Computed values

thermal ALD of Ru on Ru(10-11) from Ru(C6H6)(chd), then NH3, doses: 10 Pa for 2 s then 100 Pa for 10 s, with 5 s purges, chd: 1,3-cyclohexadiene
functional: a mean-field microkinetic model on optB88-vdW//rev-vdW-DF2 (worse than guessing on published processes)
remark: this model missed its lab check; the model has no sink for the precursor's carbon, so any that stays limits growth; no sign that the precursor is stable
highest temperature of the ALD window (scanned from 50 to 400 °C): 400 °C

otherwise clean Ge(001)-2×1, strained by +1.5% in its plane, reaction SiH2Cl* → SiH2* + Cl* (decomposition of an adsorbed fragment; the group's Cl moves to a surface Ge atom that is three or more bonds from its site, and its Si atom bonds to a surface Ge atom that is two bonds from its site) at the two atoms of one dimer (Ge-SiH2Cl and Ge-Cl), 2.64 nm² cell
functional: r²SCAN+rVV10
remark: this method missed its lab check on barriers; a state with two lone dangling bonds may have a lower, spin-polarized form; may be too high, as neighbouring dimers tilt alike at a saddle
activation barrier: 1.09 eV
reverse barrier: 0.76 eV

α-aluminum(III) oxide, C(Al)-Ca(Al) complex, charge -3, spin 1/2, about C1 symmetry, nucleus: O with 1 C at 1.41 Å, 2 Al at 1.85 to 1.92 Å and 1 Ca at 2.12 Å, 1.41 Å from the atom with the most spin
functional: r²SCAN on HSE06 geometries
remark: in a test radical the isotropic part was over 25% off the all-electron value
isotropic ¹⁷O hyperfine coupling a: -26.2 MHz
axial ¹⁷O hyperfine coupling b (A∥ = a + 2b): -11.0 MHz

Li at the Σ5 (310)[001] symmetric tilt grain boundary in bcc Mo, one solute atom per 0.78 nm²
functional: r2SCAN meta-GGA
remark: not checked against measurements
free-surface segregation energy from a substitutional site in bulk Mo (negative if bound) (solute at its most stable site on either fracture surface): -2.27 eV

R3m phase of InGaZnO₄ with zirconium impurities occupying 4% of the zinc lattice sites (4.9×10²⁰ per cm³), host crystal with unmixed Ga and Zn layers at its undoped r2SCAN lattice constants, regularly spaced neutral dopants, without spin-orbit effects
functional: TASK on r²SCAN geometries
remark: the same calculation in HSE06 missed its lab check
theoretical change in the band gap on doping (between the host-like band edges): -0.023 eV

N dangling bond (backed by three Si) with added F near the interface of Si3N4 on Si(111), d_int = 5.1 Å (in a-Si₃N₄, from interface #1)
functional: HSE06 hybrid DFT
remark: one site in one model; the site was built around H, so may be tight; a lower structure may be missing; not checked against measurements
binding energy (positive if bound) relative to interstitial F 5.2 Å into the amorphous Si3N4 (Fermi level at the VBM of Si): -1.78 eV
binding energy (positive if bound) relative to interstitial F 5.2 Å into the amorphous Si3N4 (Fermi level at mid-gap of Si): -2.90 eV
binding energy (positive if bound) relative to interstitial F 5.2 Å into the amorphous Si3N4 (Fermi level at the CBM of Si): -4.03 eV

clean Cu(110) single-crystal surface, ordered monolayer of the thiol C8H18S (R-SH → RS* + ½ H2, R = octyl), areal density 3.72 nm⁻², 1-molecule supercell
functional: r²SCAN+rVV10 on rev-vdW-DF2 geometries
remark: this kind of calculation missed its lab check; without the metal adatoms that real thiolates bind; such changes were mostly too negative; a thicker slab binds a little more weakly
change in work function on coating: -0.62 eV

monoclinic zirconium(IV) oxide, F(O)-La(Zr) complex, charge state +1, total spin 1/2, O site with CN = 3 (avg. O–Zr 2.09 Å), point group ≈ C1
functional: HSE06 hybrid DFT
remark: a lower, rearranged state exists
net spin on all the F atoms: 0.00 electrons
net spin on all the La atoms: 0.02 electrons
net spin on all the O atoms: 1.01 electrons
net spin on all the Zr atoms: -0.03 electrons

the third transition state in the aqueous cleavage of the Si-O bond of Si(OH)3-OSi(CH3)3 (a cluster model of a silylated oxide or low-k film) by HF with H3O⁺, 3 further explicit waters, etchant at 1 mol/L, its parts already together, associative path; at this point: H transfer
functional: ωB97M-V/SMD//B3LYP-D4
Si-O Wiberg bond order (bond to the leaving group): 0.40
intrinsic atomic orbital charge on the central Si: 1.94 e
intrinsic atomic orbital charge on the leaving O: -0.81 e

the gas-phase addition MoOCl3 + N2H4 → Mo(NH2NH)(OH)Cl3
functional: transition-state theory with Eckart tunneling on ωB97M-V//ωB97X-D3(BJ)
remark: not checked against measurements; may be far slower at low pressure; the pair may be trapped as a complex
log10 of the rate constant in cm³ molecule⁻¹ s⁻¹ (100 °C, high-pressure limit): -21.9
log10 of the rate constant in cm³ molecule⁻¹ s⁻¹ (200 °C, high-pressure limit): -20.7
log10 of the rate constant in cm³ molecule⁻¹ s⁻¹ (300 °C, high-pressure limit): -19.8
log10 of the rate constant in cm³ molecule⁻¹ s⁻¹ (400 °C, high-pressure limit): -19.2

wurtzite ZnO [P63mc], Al on Zn's site next to Sn on Zn's site, charge +1, Cs symmetry, local vibrational mode: the 2nd highest of 7
functional: RPBE at r²SCAN's lattice
remark: its lab check passed, but had no case like this; the structure may be metastable in r2SCAN
harmonic wavenumber: 718 cm-1

gallium mononitride (GaN), B(Ga)-Vac(N) complex, total spin moment of 1 μB in the +2 charge state and 0 μB in the +1 charge state, with a metastable structure in the +1 charge state
functional: r2SCAN meta-GGA
remark: one charge is never the lowest (negative U); from an extrapolated curve; such barriers missed their lab check, and real ones can be far lower
Marcus capture barrier (electron capture at charge +2): 0.52 eV
Marcus capture barrier (hole capture at charge +1): 0.16 eV

α-cristobalite SiO₂(101) surface with 4.9 single silanol groups per nm², band of the antisymmetric C-H stretch of CH3 bonded to C (one mode per cell) at the reacting site after the step Hf-O-H* + ZnEt2 → Hf-O-ZnEt* + C2H6 (earlier: HfCl4 binds at O-H and loses Cl as HCl, then H2O replaces the grafted group's Cl with OH, releasing HCl (three times)), simulation cell of 1.6 nm²
functional: GGA-PBEsol
remark: another conformer than in r2SCAN+rVV10; the product may have lower forms
mean length of the stretching bonds: 1.103 Å

Si2CN4 [Aea2], Ir on Si's site
functional: r²SCAN with HSE06 band edges
remark: spin-orbit coupling matters here, and is left out; less sure for a partly filled d or f shell; an unsure finite-size correction; the carriers may be the host's own; a charge may not be stable; the host's gap may be too narrow
transition level above valence band (-2/-3): 4.76 eV
transition level below conduction band (-2/-3): 1.01 eV

amorphous In-Zn oxide (In:Zn = 1:3), Zn atom (bonded to 4 O at 1.86 to 2.48 Å), defect-free, quenched sample 7
functional: LAK on r²SCAN geometries
remark: such values missed their lab check; a learned potential made the glass
quadrupole coupling C_Q of ⁶⁷Zn: 39.9 MHz

cubic cobalt disilicide (CoSi₂) [Fm3̄m], C1 fluorite lattice, fully relaxed shear along [11̄0] on the (110) plane
functional: r2SCAN meta-GGA
remark: past the first instability in r2SCAN
shortest Si-Si distance (among the unstrained crystal's neighbours, at the highest stress): 2.3 Å
longest Si-Si distance (among the unstrained crystal's neighbours, at the highest stress): 3.57 Å
shortest Co-Si distance (among the unstrained crystal's neighbours, at the highest stress): 2.34 Å
longest Co-Si distance (among the unstrained crystal's neighbours, at the highest stress): 2.57 Å

bare Rh(111), band of the antisymmetric C-H stretch of CH3 bonded to Al and Rh (2 modes per cell) at the reacting site after the step AlMe3 → AlMe2* + Me*, 1.0 nm² cell
functional: GGA-PBEsol
remark: such values missed their lab check in r2SCAN+rVV10; the product may have lower forms
harmonic wavenumber (intensity-weighted mean): 2924 cm-1

hydroxylated monoclinic HfO₂(1̄11) slab carrying 2.3 bridging and 2.3 terminal OH groups per square nanometer, band of the C-C stretch of CH bonded to two C and Ru (the lower in wavenumber of 2 such; one mode per cell) at the reacting site after the step O-H* + RuCp2 → O-Ru(C5H5)* + CpH, simulation cell of 1.3 nm²
functional: GGA-PBEsol
remark: not checked against measurements; the product may have lower forms; rough, from few k-points
infrared intensity (per cell, summed over both in-plane directions): 0.9 km/mol

gas-phase ion-pair formation e⁻ + SiEt(OMe)3 → Si(OMe)3⁺ + C2H5⁻ + e⁻
functional: CCSD(T)//ωB97X-D3(BJ)
remark: not checked against measurements
thermochemical threshold energy at 0 K: 10.25 eV

MnCl₂ (101̄4) surface, reaction MnH* + Cl* + H2(g) → MnH2* + HCl(g) at a top Mn atom (originally bonded to 5 Cl), cell area 1.58 nm²
functional: r²SCAN+rVV10
remark: not checked against measurements; a state may be metastable
reaction energy of the ligand's uptake: 2.05 eV

SiH₃SiHSiH₃ on Si-terminated NbSi₂(101̄2) with 5.2 I atoms per nm² preadsorbed, A = 1.53 nm²
functional: RPBE//rev-vdW-DF2
remark: the same calculation in rev-vdW-DF2 missed its lab check on clean surfaces; the surface itself rearranges; the layer rearranges into a higher form than its reference, and a lower one may exist; an adsorbed state may be short-lived
change in adsorption energy from the clean surface (positive if weaker): 1.34 eV

amorphous In-Ga-Zn oxide (In:Ga:Zn = 1:3:6), In atom (bonded to 5 O; 3.65 Å from the defect) at an O vacancy with one H 2.9 Å away (charge -1; as H on metal; the missing O was bonded to 1 Ga and 2 Zn; the metals nearest to the vacant site are Ga at 1.5 Å, Zn at 1.7 Å, Zn at 1.8 Å, Zn at 2.7 Å and Ga at 3.3 Å)
functional: LAK on r²SCAN geometries
remark: such values missed their lab check, which had only other elements; a learned potential made the glass; metals trap two of the electrons, and in HSE06 such forms are almost never as stable as charge +1; the sign means little, as η is near 1
quadrupole coupling C_Q of ¹¹⁵In: -128 MHz

alpha-quartz germanium(IV) oxide, Ti(Ge) center, charge +1, spin 1/2, about C1 symmetry, nucleus: Ge with 4 O at 1.73 to 1.76 Å, 4.22 Å from the atom with the most spin
functional: HSE06 hybrid DFT
remark: a lower, rearranged state exists
quadrupole coupling eQVzz/h of ⁷³Ge: -19.3 MHz
field-gradient asymmetry η: 0.50
net spin on the atom (in its Voronoi cell): -0.001 electrons
net s spin on the atom (in its PAW sphere): -0.001 electrons
net p spin on the atom (in its PAW sphere): -0.001 electrons
net d spin on the atom (in its PAW sphere): 0.001 electrons

amorphous In-Ga-Zn oxide (In:Ga:Zn = 4:1:1), In atom (bonded to 6 O; 3.75 Å from the defect) at interstitial H (charge -1; as H on metal; nearest metals In at 1.8 Å, In at 3.1 Å, In at 3.4 Å, In at 3.5 Å and In at 3.5 Å)
functional: LAK on r²SCAN geometries
remark: such values missed their lab check, which had only other elements; a learned potential made the glass; usually not the lowest form at this charge
quadrupole coupling C_Q of ¹¹⁵In: -124 MHz

wurtzite AlN [P63mc], Ir on Al's site, net spin 1 μB at charge -3 and 0 μB at charge -4
functional: r2SCAN meta-GGA
remark: an unsure charge correction; one charge would lose its carrier to a band; such barriers missed their lab check, and real ones can be far lower
classical capture barrier from the configuration-coordinate curves (electron capture at charge -3): 0.26 eV
Marcus capture barrier (electron capture at charge -3): 0.24 eV

C replacing Si at the coincidence heterointerface of the tetragonal polymorph of MoSi₂, (110) face, and the N-terminated (0001) face of WC-prototype TaN, A = 0.71 nm² per solute, coincidence lattice of 4:9 surface meshes, azimuthal rotation 0.1°, TaN strained by 2.8% and 2.5%
functional: GGA-PBEsol
remark: the same calculation in r2SCAN missed its lab check; an idealized interface, with no sites tried inside the TaN; the fracture surfaces are metastable
Rice-Wang change in the work of separation per solute atom (negative if embrittling) (solute on the TaN fracture surface): 1.68 eV

Zn(C₂H₅)₂(a) + WCl₅(a) → Zn(C₂H₅)₂Cl(a) + WCl₄(a) on a W(110) surface
functional: rev-vdW-DF2
remark: this method puts whole depositions too far uphill; a bond is so stretched that an adsorbate may be little more than its pieces
reaction energy (each species adsorbed separately): 0.81 eV

solid Gd(C13H32N3Si2)(hmds)2 (C13H32N3Si2 has SMILES CC(C)N=C([N-]C(C)C)N([Si](C)(C)C)[Si](C)(C)C), hypothetical P21/c molecular crystal with 4 formula units in the primitive cell, packing taken from the Ce analog
functional: rev-vdW-DF2
remark: this method missed its lab check on differences between like compounds; this functional's sublimation energies depend on the pseudopotentials
static sublimation energy (no vibrations): 164.1 kJ/mol
sublimation enthalpy at 298 K (estimated as the static energy minus 2RT): 159.1 kJ/mol
energy to separate the crystal into unrelaxed molecules: 180.1 kJ/mol
energy change of a free molecule on relaxing from its shape in the crystal: -16.0 kJ/mol

missing oxygen atom in amorphous In-Al-Zn oxide with In, Al and Zn in the atomic ratio 3:1:2
functional: r2SCAN meta-GGA
remark: a learned potential made the glass; not checked against measurements; the RPA puts such levels lower in energy; some of its traps are shallow in r2SCAN, and may ionise in a larger cell
standard deviation over sites of the transition level (+2/0): 0.39 eV
standard deviation over sites of the transition level (+2/0, after any downhill hop at each charge): 0.36 eV
standard deviation over sites of the transition level (+2/0, with both charges kept at one site): 0.34 eV

h-boron nitride [P6₃/mmc], O(N)-Si(B) complex, at the measured lattice, charge -1, spin 1/2, about C1 symmetry, nucleus: B with 3 N at 1.52 to 1.53 Å, 2.16 Å from the atom with the most spin
functional: HSE06 hybrid DFT
remark: this charge is never the stable one; in a test radical the isotropic part was over 25% off the all-electron value
isotropic ¹¹B hyperfine coupling a: 63.1 MHz
axial ¹¹B hyperfine coupling b (A∥ = a + 2b): 8.83 MHz

wurtzite CdS [P63mc], Br on S's site, with the pure elements as reservoirs
functional: rev-vdW-DF2 with HSE06 band edges
remark: not checked against measurements
formation energy with Fermi level in mid gap: -0.20 eV
most stable charge with Fermi level in mid gap: 1 e

cubic ScAl [Pm3̄m], vacancy-mediated Ti diffusion, Sc-site substitutional–vacancy pair, vacancy also on the Sc site
functional: r2SCAN meta-GGA
remark: this method missed its lab check; the whole cell distorts, so it may depend on the cell's size
activation energy of diffusion at a fixed vacancy concentration: 1.62 eV